rearranged form of amorphous HfO2 with F, then modified (O replaced by 2 F: 3.3 per nm²), recoil ejection of HfF from the surface, kick along the outward normal to the group HfF as a whole, which has 6 Hf-F bonds to the surface and whose Hf lies 1.82 Å below the highest atom, 1.19 nm² cell at 0 K, one trajectory after a recoil of 15.9 eV
functional: r²SCAN molecular dynamics
remark: may be off, as the trajectory didn't conserve energy well; a learned potential made the glass
outgoing polar angle θ_out of HfF5 at the point of escape: 17 degrees
in-plane centre-of-mass kinetic energy of the HfF5 group as it comes free: 0.40 eV
internal kinetic energy of HfF5 at the moment of escape: 1.36 eV
kinetic energy in the slab upon escape of the HfF5 species: 1.64 eV
max. displacement in the slab as the HfF5 group gets clear: 1.85 angstrom